At the DFT (r2SCAN) level, GaN (wurtzite), Gd content 8.33% of cation sites (zero pressure, single Ga44Gd4N48 SQS realization, uniform (no nucleation or domain walls) switching through the layered hexagonal structure) (remark: the same calculation in r2SCAN+rVV10 missed its lab check; real films switch at far lower fields) shows an intrinsic coercive field from the path's steepest slope (forward) of 35.1 MV/cm and an intrinsic coercive field from the path's steepest slope (backward) of 35.0 MV/cm. At the DFT (r2SCAN) level, interstitial C at the Σ7 (321)[-111] symmetric tilt grain boundary in CsCl-type NiAl (solute coverage of 3.26 nm⁻²) shows a shortest C-Ni distance of 1.97 Å, a shortest C-Al distance of 2.16 Å, a Bader charge of the C solute of -2.17 e and an expansion normal to the boundary, relative to the clean one of 0.07 Å. According to optB88-vdW//rev-vdW-DF2, the HfF/HfSi(210) adsorption system (Si-terminated surface, crystal axes chosen so that b < c < a) (remark: the same calculation in rev-vdW-DF2 missed its lab check) has a formation energy (against Hf(s), HF(g) and H2(g)) of -1.32 eV. According to HSE06 on r²SCAN geometries, N-doped Ge (Fd-3m, 3.12 at.% substitutional N, 1.4×10²¹ cm⁻³) (neutral dopants arranged periodically, fixed undoped r2SCAN cell, without spin-orbit interaction, E_c evaluated at L) (remark: not checked against measurements; its carriers are neither clearly free nor bound) has a shift of the valence band edge on doping (aligned at the host's cores) of -0.135 eV, a spectral weight kept by the valence band edge of 86 % and a share of the valence band edge on N of 3.1 %. At the rev-vdW-DF2//r²SCAN+rVV10 level, the reaction [C2H3O2]* + HfCp2Cl2 → Cl* + [C2H3O2]Hf(C5H5)2Cl* (HfCp2Cl2 = dichlorobis(cyclopentadienyl)hafnium) at a full inhibitor layer of acetic acid (bound by AcOH + OH* → C2H3O2* + H2O; 6.7 per nm²) on amorphous HfO2 film surface with an areal OH density of 6.7/nm² (surface cell area 1.19 nm²) (remark: not checked against measurements; a higher saddle may lie on the way; an unconfirmed saddle; one patch of a glass that a learned potential made) shows a transition-state energy (relative to the separated reactants) of 0.53 eV and an activation barrier (from the adsorbed state) of 1.36 eV. At the DFT (LDA) level, wurtzite AlN with Zn on 4.17% of the cation sites and Zr on 4.17% of the cation sites (stress-free, one quasi-random Al44Zn2Zr2N48 cell, single domain) (remark: the same calculation in r2SCAN+rVV10 missed its lab check) shows a piezoelectric constant d33 of 7.5 pm/V, a piezoelectric constant d31 of -3.1 pm/V, a piezoelectric constant d15 of -3.4 pm/V and a piezoelectric constant d33,f of a clamped film (along c) of 5.34 pm/V. At the rev-vdW-DF2 level, the reaction CH3CCH3* → CH3CCH2* + H* on Si-terminated tetragonal WSi2(112) (remark: not checked against measurements) shows a reaction energy (each species adsorbed separately) of -0.28 eV. According to r²SCAN+rVV10, MoOCl4 on clean Cu(111) (undissociated, 1.14 molecules/nm²) (remark: at best metastable, as a reacted form is lower in r2SCAN+rVV10) has a net Bader charge on the adsorbate of -1.03 e and a work function change on adsorption of 0.33 eV. At the r²SCAN+rVV10 level, the reaction O-[C5H13O2Si]* + Hf(NMe2)4 → O-Hf(NMe2)3* + [C5H13O2Si]NMe2* (Hf(NMe2)4 = tetrakis(dimethylamido)hafnium) at a full inhibitor layer of trimethoxy(propyl)silane (bound by Si(nPr)(OMe)3 + H* → SiC5H13O2* + CH4O; 2.0 per nm²), less one molecule per cell, on amorphous TiO2 with 4.1 OH per nm² (1.46 nm² cell) (remark: an unconfirmed saddle; one patch of a glass that a learned potential made) shows a Bader charge of the reacting O atom at the transition state of -1.22 e, a Bader charge of the reacting Si atom at the transition state of 3.13 e, a Bader charge of the reacting Hf atom at the transition state of 2.50 e and a Bader charge of the reacting N atom at the transition state of -1.46 e. According to optB88-vdW//rev-vdW-DF2, cyclo[CCCH2CHCHCHCH2CH]_ads → cyclo[CCCH2CHCHCCH2CH]_ads + H_ads at the rhodium (211) surface (remark: not checked against measurements) has a reaction energy (each species adsorbed separately) of 0.49 eV. According to transition-state theory on PBE0-D3(BJ), the gas-phase reaction BEt3 + H2O → BEt2(OH) + C2H6 (remark: not checked against measurements; the barrier from the reactants' complex may be much higher) has a log10 of the rate per molecule in s⁻¹ under 100 Pa of the co-reactant (200 °C) of -6.5, a log10 of the rate per molecule in s⁻¹ under 100 Pa of the co-reactant (300 °C) of -5.0 and a log10 of the rate per molecule in s⁻¹ under 100 Pa of the co-reactant (400 °C) of -3.9. At the ωB97X-D3(BJ) level, gaseous Ga(allyl)Me2⁻ (doublet, anion of: (allyl)dimethylgallium) shows a shortest Ga-C distance (center to ligand) of 2.034 Å, a longest Ga-C distance (center to ligand) of 3.742 Å, a C-Ga-C angle of 111 degrees, a smallest C-Ga-allyl angle of 91 degrees and a largest C-Ga-allyl angle of 98 degrees. At the DFT (r2SCAN) level, P substituting for Rh at the Σ5 (310)[001] symmetric tilt grain boundary in CsCl-type RhAl (substituting on the most compressed Rh site, one solute atom per 0.84 nm²) (remark: not checked against measurements) shows a segregation energy from a substitutional site in bulk RhAl (negative if bound) of -0.64 eV. At the r²SCAN+rVV10 level, tetrakis(dimethylamido)hafnium adsorbed on a full inhibitor layer of 1,2-ethanedithiol (bound by ethanedithiol → C2H4* + 2 S* + H2; 2.0 per nm²), less one molecule per cell, on clean tungsten (110) surface (surface cell area 1.48 nm²) (remark: not checked against measurements) shows a molecular adsorption energy (negative if bound) of -1.43 eV. At the scalar-relativistic PBE0 level, an isolated neutral Na–Kr atom pair (lowest state found, impact parameter b = 0, vs. E_cm) (remark: not checked against measurements) shows a distance of closest approach (at 1000 eV) of 0.4669 Å and a distance of closest approach (at 3000 eV) of 0.3058 Å. According to r²SCAN-D4//ωB97X-D3(BJ), the product complex of the gas-phase ligand exchange Cu(hfac)(vtms) + AlH3 → CuH(vtms) + AlH2(hfac) (singlet; hfac: hexafluoroacetylacetonate, vtms: vinyltrimethylsilane, SiC5H12) (remark: not checked against measurements) has an enthalpy at 298 K relative to the separated reactants of -196.5 kJ/mol.